First-principles data

Task: estimate the GLLB-SC result for Hf3ZrO8 (P-4m2, tetragonal) ((100) biaxial strain, ε = +2%).
Answer: computed smallest direct gap 7.462 eV

Task: estimate the HSE06@PBE result for Mo4SSeTe6 (Pm, monoclinic) (uniaxially strained by +1% along [010]).
Answer: computed energy gap 0.84 eV

Task: estimate the MACE-MPA-0 (machine-learned potential) result for BaSrNbO4 (I4mm, tetragonal).
Answer: atomic volume 15.9 A^3/atom

Task: estimate the PBEsol result for PbCdS2 (Pmn2_1, orthorhombic) (same cell size and shape as PbCdSe2).
Answer: average nearest-neighbor distance 2.681 Å and S-site bond distance averaged over the first neighbor shell 2.891 Å

As measured, unstrained CrSi2 (P6222) has a band gap of 0.3 eV (300 K).
Q: What does HSEsol give for CrSi2 (P6422) (-1.2% uniaxial strain along [0001])?
A: The computed energy gap is 1.34 eV.

Task: estimate the EAM (force field) result for AgAl3 (P4/mmm, tetragonal) (same cell size and shape as CoAl3).
Answer: min. optical phonon freq. at Γ (imag. as negative) 125.1 cm^-1

Q: What does PET-OMAD-S (machine-learned potential) give for HfZrN2 (R-3m, rhombohedral) ((0001) biaxial strain, ε = -2.25%)?
A: The atomic volume is 11.3 A^3/atom.

Q: What does PET-OMat-S (machine-learned potential) give for Ga2SeS (Pmn2_1, orthorhombic) (under 2 GPa)?
A: The atomic volume is 22.4 A^3/atom.